Computed values

[G₀W₀@r2SCAN (with r2SCAN's spin-orbit coupling added)] tetragonal strontium metatantalate (P4/mmm, tetragonal): computed min. direct gap (G0W0, incl. SOC) = 4.57 eV, computed offset of the smallest direct gap above the band gap in G0W0 with SOC = 0.59 eV
[r²SCAN] LaZnO (R-3m), (10-14) surface: work function Φ = 3.03 eV
[r²SCAN] tetragonal LaPb4NaSe6 (I4_1/amd, tetragonal): modulus of elasticity in shear = 25 GPa, modulus of elasticity in tension = 63 GPa
[G₀W₀@r2SCAN] trigonal HgAu3 (P-3m1, trigonal): G0W0 electron lifetime at 2 eV = 19.8 fs, inelastic mean free path of electrons at 2 eV from one-shot GW = 24.2 nm, inelastic mean free path of electrons at 5 eV from one-shot GW = 4.4 nm, G0W0 quasiparticle lifetime of holes 2 eV below the Fermi level = 25.0 fs, inelastic scattering length of holes at 2 eV in the G0W0 approximation = 9.5 nm